First-principles data

When interfacial diffusion of C at the Cu(111)/Ti(0001) coincidence interface (matched at 4:3 surface cells, rotated by 30°, Ti strained by -0.6% and -0.6%) is calculated with r2SCAN (remark: this method missed its lab check; an idealized interface; the defect probably lies lower away from the interface), the energy of interstitial C above the most favourable C configuration there is 0.00 eV.
We ran PBEsol on C diffusion along the coincidence interface of Rh(111) with bcc Ta(110) (matched at 6:5 surface cells, rotated by 19.5°, Ta strained by -0.4% and -2.4%) (remark: the same calculation in r2SCAN missed its lab check; an idealized interface; the defect probably lies lower away from the interface) and found that its energy of interstitial C above the most favourable C configuration there is 0.00 eV.